First-principles data

At the ωB97M-V/SMD//B3LYP-D4 level, the second intermediate in the aqueous cleavage of the Si-Sn bond of SiH2(OH)-SnH3 (a cluster model of SiGeSn) by F⁻ (3 further explicit waters, etchant at 1 mol/L, associative path; at this point: with the bond broken and a new group on the center) shows an intrinsic atomic orbital charge on the central Si of 1.43 e, an intrinsic atomic orbital charge on the leaving Sn of -0.15 e and a Si-F Wiberg bond order (new bond) of 0.59.
At the r²SCAN level, a primary knock-on tungsten atom in tungsten(IV) selenide (WSe2) (2H, PKA with 6 Se neighbours, 150 atoms, T = 0 K, r2SCAN+rVV10 lattice, ≈3° from the reverse of one bond vector, 42° from the closest bond vector, θ_c = 47°, passing 1.4 Å from the Se atom 3.9 Å ahead, one run with E_PKA = 24.8 eV) (remark: not checked against measurements; run without spin, though a magnetic state lies lower) shows an energy stored in the relaxed damage of 9.78 eV.
According to r2SCAN+rVV10, the etch step (*Si)(*SiH)2Si(OCH3) + HCl(g) → (*Si)(*SiH)SiCl(OCH3) + *SiH2 (HCl breaking the Si-Si chain bond) on hydrogen-terminated silicon (110) with one Si-H bond per top-layer atom (in-plane cell area of 1.25 nm²) (remark: its k-points omit Γ, so the gap may be too wide) has a calculated gap of the thin slab with its surface states (before the step) of 2.09 eV, a calculated gap of the thin slab with its surface states (at the transition state) of 2.02 eV and a calculated gap of the thin slab with its surface states (with the products adsorbed) of 2.05 eV.
According to harmonic transition-state theory on r2SCAN+rVV10//rev-vdW-DF2, the reaction Ti(CH3)Cl3* → TiCl3* + CH3* on Si-terminated C54-TiSi2(111) precovered with 5.9 I per nm² (A = 1.36 nm²) (remark: the same calculation in rev-vdW-DF2 missed its lab check on clean surfaces' barriers; an adsorbed state may be short-lived; the layer has a lower arrangement that the search missed; only an estimate, as no saddle converged; may be too fast, as any rise to the separated fragments isn't counted) has a log10 of the forward rate constant in s⁻¹ (200 °C) of 5.9, a log10 of the forward rate constant in s⁻¹ (300 °C) of 6.8 and a log10 of the forward rate constant in s⁻¹ (400 °C) of 7.4.
According to transition-state theory on RPBE//r2SCAN+rVV10, the reaction In(CH3)3(g) + H* → In(CH3)2* + CH4(g) (exchange with a surface group; the molecule's C atom bonds to the surface group's H atom, and the rest of the molecule stays on the surface) at a surface P atom on InP(001)-(2×2), H-covered (1 H atom per dimer, A_cell = 1.39 nm²) (remark: not checked against measurements) has a log10 of the rate of crossing the barrier in s⁻¹ (from the gas at 1 Torr, per free site, 400 °C) of -4.7, a log10 of the rate of crossing the barrier in s⁻¹ (from the gas at 1 Torr, per free site, 550 °C) of -3.8 and a log10 of the rate of crossing the barrier in s⁻¹ (from the gas at 1 Torr, per free site, 700 °C) of -3.1.
According to rev-vdW-DF2//r2SCAN+rVV10, the reaction Al* + 3 F* + NH3(g) → Al vacancy + AlF2(NH2)(g) + HF(g) at a top Al atom (originally bonded to 3 F and 3 O) on fluorinated α-Al2O3(0001), θ(F) = 10.2 nm⁻² (reconstructed surface, 1.37 nm² cell) (remark: r2SCAN+rVV10 missed its lab check on which materials etch; the surface has many rebuilt forms, and lower ones may exist) has an overall reaction energy per atom removed of 4.91 eV.
According to ωB97M-V with measured sublimation enthalpies and rev-vdW-DF2's formation energy of the solid, the reaction 8 Ti(CH3)Cl3(g) + SiCl4(g) + 4 H2(g) → TiSi(s) + 7 TiCl4(g) + 8 CH4(g) (remark: this method missed its lab check) has a reaction enthalpy at 298 K of -7.35 eV.
At the HSE level, a defect pair of a H interstitial and an In substitutional on Hf in baddeleyite-type hafnium dioxide (lowest-energy configuration for each charge state) (remark: not checked against measurements) shows a relaxation volume (charge +1, Fermi level at the valence band top) of 4.8 Å³ and a relaxation volume (charge +1, Fermi level at the conduction band bottom) of 4.9 Å³.
According to PBEsol ΔSCF on r2SCAN+rVV10 geometries, an O atom (bonded to C and Ti; one of 2 alike) of intact adsorbed Ti(OMe)4 on clean Cu(111) (surface coverage 1.14 nm⁻²) (remark: its lab check passed, but had no case like this; the hole is probably overscreened in this small cell; a charge-transfer final state, so the main line may lie higher) has a core-level O 1s binding energy (from the Fermi level, calibrated to one measured line) of 531.74 eV.
At the PBE0-D3(BJ)//ωB97X-D3(BJ) level, the gas-phase ligand-exchange reaction MoO(CH3)2Cl2 + Al(CH3)3 → MoO(CH3)3Cl + Al(CH3)2Cl (remark: not checked against measurements) shows a reaction enthalpy at 298 K of -53.8 kJ/mol.
According to r2SCAN molecular dynamics, the recoil ejection of H from the surface of H-terminated Si0.5Ge0.5(100)-(2×1) (one H per dimer atom) after addition of 1.6 HF per nm² (hydrogen at the very top of the slab, attached through 1 H–Ge bond, recoiling perpendicularly outward, 0 K, 1.22 nm² cell) (remark: not checked against measurements) has an outward kinetic energy left to the H once it has escaped (estimated after a recoil of 3.326 eV) of 0.09 eV and an outward kinetic energy left to the H once it has escaped (estimated after a recoil of 4.741 eV) of 1.53 eV.
According to LAK on r2SCAN geometries, an O atom (bonded to 1 In and 2 Ga at 1.86 to 2.15 Å) in amorphous InGaZnO4 quenched at 3 K/ps (sample 6, generated by quenching, no defect introduced) (remark: such values missed their lab check; a learned potential made the glass) has a quadrupole coupling C_Q of ¹⁷O of 3.73 MHz.
According to PBEsol (partly with r2SCAN force constants) + T-matrix and Boltzmann transport, Cd on Si's site in 4H-SiC [P63mc] (4H polytype, hexagonal (h) Si site, charge +1, 3 unpaired electrons, no free-carrier scattering, 1e20 defects/cm³, 300 K, relaxation-time approximation) (remark: the same calculation in r2SCAN missed its lab check on dopants that give free carriers; the defect's scattering is probably a little low; leaves out scattering by the defect's spin or reorientation; from a small supercell, whose images affect the defect strongly; sensitive to a small gap between the defect's levels) has a phonon frequency (below which 50% of the heat is carried) of 2.7 THz and a phonon mean free path (below which 50% of the heat is carried) of 240 nm.
At the HSE level, Al on Si's site next to N on O's site in HfSiO4 [I41/amd] (in its lowest form at each charge) (remark: the supercell may bias an open shell's anisotropy; not checked against measurements) shows a slope of the formation energy with tensile biaxial strain in the (001) plane (charge +3, Fermi level at the valence band top) of -192 meV/%, a slope of the formation energy with tensile strain under uniaxial stress along [100] (charge +3, Fermi level at the valence band top, minimum over orientations) of -119 meV/% and a slope of the formation energy with tensile strain under uniaxial stress along [100] (charge +3, Fermi level at the valence band top, maximum over orientations) of -64 meV/%.
According to HSE06-D3(BJ)//r2SCAN+rVV10, the reaction Zr* + 4 F* + 4 Si(CH3)3(OCH3)(g) → Zr vacancy + Zr(OCH3)4(g) + 4 SiF(CH3)3(g) at a top Zr atom (originally bonded to 6 F; already out on the surface, 6.4 Å from its lattice site) on fluorinated (-111) facet of m-ZrO2 carrying 18.0 F per square nanometre (reconstructed surface, 1.33 nm² cell) (remark: r2SCAN+rVV10 missed its lab check on which materials etch; the surface has many rebuilt forms, and lower ones may exist; the surface is metastable, as it has a lower form) has an overall reaction energy per atom removed of 2.16 eV.
At the r²SCAN level, the As_Si–As_Si defect pair in orthorhombic nickel monosilicide (NiSi) [#62] (MnP structure, 96-atom host supercell, relaxed distance 3.19 Å, ideal site distance 3.16 Å, 2 common host neighbors) shows a change in the relaxation volume on pairing of 0.0 Å³, a largest displacement of a host atom of 0.06 Å, a Bader charge of As of -0.13 e, a shortest As-Ni distance of 2.29 Å and a displacement of As off the lattice site of 0.03 Å.
At the optB86b-vdW on r2SCAN geometries level, a Na substitutional in cubic gold (Au) [#225] (remark: not checked against measurements) shows a solution energy (against bulk Na) of -0.73 eV.
According to harmonic transition-state theory on RPBE//rev-vdW-DF2, the reaction Al(CH3)3* → Al(CH3)2* + CH3* on Al-terminated γ-TiAl(110) precovered with 4.4 N(CH3)2 per nm² (1.37 nm² cell) (remark: the saddle has no imaginary mode on a rigid slab; the layer rearranges into a higher form than its reference, and a lower one may exist) has a log10 of the reaction probability per collision from the gas (300 °C, if the layer doesn't block it) of -31.9.
At the DD-r2SCAN level, a Fe substitutional on Al in rhombohedral lanthanum aluminum oxide (lowest-energy configuration for each charge state) (remark: rough, as the host's stress is far from linear; the supercell may bias an open shell's anisotropy; not checked against measurements) shows a lowest principal value of the elastic dipole (positive if it expands the crystal) (charge 0) of 7.7 eV, a middle principal value of the elastic dipole (positive if it expands the crystal) (charge 0) of 9.2 eV and a highest principal value of the elastic dipole (positive if it expands the crystal) (charge 0) of 9.2 eV.
At the LAK on r2SCAN geometries level, an O atom (bonded to 1 In and 2 Zn; 3.65 Å from the defect) at interstitial H (charge -1; as a hydroxyl; nearest metals Zn at 2.4 Å, Ga at 2.6 Å, In at 2.7 Å, In at 2.8 Å and Ga at 3.0 Å) in In-Ga-Zn oxide (amorphous, 2:3:1 metal atomic ratio) (remark: such values missed their lab check; a learned potential made the glass; it may ionize in a larger cell; metals trap two of the electrons, and in HSE06 such forms are almost never as stable as charge +1) shows a quadrupole coupling C_Q of ¹⁷O of 3.55 MHz.
At the HSE level, a defect pair of a S substitutional on N and a Mn substitutional on Ga in gallium(III) nitride (GaN) (charge 0, spin 5/2, about Cs symmetry, nucleus: Ga with 3 N at 1.91 to 1.92 Å and 1 S at 2.23 Å, 3.72 Å from the atom with the most spin, mean of 2 alike) (remark: the isotropic part lacks core polarization) shows an isotropic ⁶⁹Ga hyperfine coupling a of 3.46 MHz and an axial ⁶⁹Ga hyperfine coupling b (A∥ = a + 2b) of 0.50 MHz.
At the r2SCAN+rVV10 level, tetragonal P42/nmc ZrO2 with La and Mo substituting 12.5% and 6.25% of the cations, respectively (σ = 0, single SQS configuration, Zr26La4Mo2O64) (remark: not checked against measurements; the tetragonal cell is distorted, and is tetragonal only on average) shows a shortest edge of the pseudocubic cell of 5.154 Å, a middle edge of the pseudocubic cell of 5.170 Å and a longest edge of the pseudocubic cell of 5.300 Å.
At the PBEsol ΔSCF on r2SCAN+rVV10 geometries level, a Ga atom (in a molecule with no bond to the surface; bonded to 3 C) of intact adsorbed GaEt3 on CoSi2(111) without adsorbates, its outer trilayer consisting of one Co plane between two Si planes (surface coverage 0.91 nm⁻²) (remark: not checked against measurements; at best metastable, as a reacted form is lower; a charge-transfer final state, so the main line may lie higher) shows a core-level Ga 2p3/2 binding-energy shift (relative to Ga bonded to 3 C in gaseous GaEt3, after adding the adsorbate-free surface's work function) of -2.37 eV.
According to LAK with a full core hole on r2SCAN geometries, an O atom (neighbours Zn at 1.89 Å (which has 4 O), In at 2.06 Å (4 O), In at 2.30 Å (6 O), Zn at 2.43 Å (5 O)) in non-crystalline In-Zn oxide of metal composition In:Zn = 1:3 (quenched structure 7, no defects, broadening of 1 eV, energy axis shifted so the ZnO peak matches experiment) (remark: not checked against measurements; a learned potential made the glass) has a peak cross-section of the O K-edge absorption (1st of 4 peaks) of 0.93 Mb, a peak cross-section of the O K-edge absorption (2nd of 4 peaks) of 0.63 Mb, a peak cross-section of the O K-edge absorption (3rd of 4 peaks) of 0.43 Mb and a peak cross-section of the O K-edge absorption (4th of 4 peaks) of 0.40 Mb.
According to binary-encounter-Bethe (BEB) theory on G0W0 levels//ωB97X-D3(BJ), gaseous Si(OH)3(OMe) (name: trihydroxy(methoxy)silane) (remark: not checked against measurements) has a total electron-impact ionization cross section at 12 eV of 0.0543 Å², a total electron-impact ionization cross section at 15 eV of 0.935 Å², a total electron-impact ionization cross section at 20 eV of 3.39 Å², a total electron-impact ionization cross section at 30 eV of 7.53 Å², a total electron-impact ionization cross section at 50 eV of 11.5 Å² and a total electron-impact ionization cross section at 70 eV of 12.8 Å².
According to G0W0@ωB97X-D3(BJ)//ωB97X-D3(BJ), gaseous Ir(hfac)(CO) (name: carbonyl(hexafluoroacetylacetonato)iridium) (remark: not checked against measurements) has a binding energy of occupied level 25 (counted from the highest, with levels of like energy grouped) of 21.5 eV, a binding energy of occupied level 26 (counted from the highest, with levels of like energy grouped) of 22.5 eV, a binding energy of occupied level 27 (counted from the highest, with levels of like energy grouped) of 24.2 eV, a binding energy of occupied level 28 (counted from the highest, with levels of like energy grouped) of 25.1 eV, a binding energy of occupied level 29 (counted from the highest, with levels of like energy grouped) of 26.1 eV and a binding energy of occupied level 30 (counted from the highest, with levels of like energy grouped) of 33.5 eV.
According to HSE, a defect pair of a Sc substitutional on Zr and a Sc substitutional on Zr in monoclinic zirconium oxide (charge -1, spin 1/2, about C1 symmetry, nucleus: O with 2 Sc at 2.15 to 2.19 Å and 1 Zr at 2.24 Å, with the most spin) (remark: this charge is never the stable one) has an isotropic ¹⁷O hyperfine coupling a of -42.8 MHz, an axial ¹⁷O hyperfine coupling b (A∥ = a + 2b) of -127 MHz, a quadrupole coupling eQVzz/h of ¹⁷O of -15.4 MHz, a field-gradient asymmetry η of 0.05, a net spin on the atom (in its Voronoi cell) of 0.876 electrons and a net s spin on the atom (in its PAW sphere) of 0.012 electrons.
At the RPBE ΔSCF on r2SCAN+rVV10 geometries level, an O atom (bonded to 3 Ta of the surface; one of 3 alike) of reacted RuO4 (split into ORu (on Ta) and 3 × O (on Ta)) on clean Ta(110) (surface coverage 0.81 nm⁻²) (remark: not checked against measurements; other products may be lower) shows a core-level O 1s binding-energy shift (relative to O bonded to Ru in gaseous RuO4, after adding the adsorbate-free surface's work function) of -3.93 eV.
According to rev-vdW-DF2, Si adsorbed on Al/Ru-terminated RuAl(110) (1.3 Si/nm², most stable site) has a largest displacement of a host atom of 0.09 Å and a strain energy of the host lattice of 0.08 eV.
At the rev-vdW-DF2//r2SCAN+rVV10 level, the etch step (*Ge)GeHF2 + HCl(g) → *GeH + GeHClF2(g) (HCl breaking the last Ge-Ge back bond) on hydrogen-terminated germanium (111) with one Ge-H bond per top-layer atom (in-plane cell area of 1.25 nm²) (remark: r2SCAN+rVV10 missed its lab check on barriers) shows an activation barrier (from the adsorbed state) of 1.50 eV, a transition-state energy (relative to the separated reactants) of 1.24 eV and a reverse barrier (from the adsorbed products) of 1.35 eV.
According to optB88-vdW//rev-vdW-DF2, the decomposition of HCOOH* into CHOH* and O* over Ir(211) with MeCp preadsorbed at 1.6 × 10¹⁴ cm⁻² (A = 1.82 nm²) (remark: not checked against measurements) has a reaction energy (each species adsorbed separately) of -0.64 eV.
At the r2SCAN ΔSCF level, a Zn atom (neighbours O at 1.90, 1.96 and 2.00 Å; H at 1.64 Å; nearest metal Zn at 2.70 Å; 1.64 Å from the defect) at an O vacancy with one H 3.1 Å away (charge -1; as H on metal; the missing O was bonded to 1 In, 1 Ga and 2 Zn; the metals nearest to the vacant site are In at 1.7 Å, In at 2.1 Å, Zn at 2.2 Å, Ga at 2.7 Å and Zn at 3.2 Å) in In-Ga-Zn oxide (amorphous, 1:1:2 metal atomic ratio) (remark: not checked against measurements; a learned potential made the glass; metals trap two of the electrons, and in HSE06 such forms are almost never as stable as charge +1; includes a lasting rearrangement of the glass; without the cell's charged background, about 0.2 eV higher per unit of positive charge) shows a core-level Zn 2p binding-energy shift (relative to its element's mean in the defect-free film) of -0.21 eV.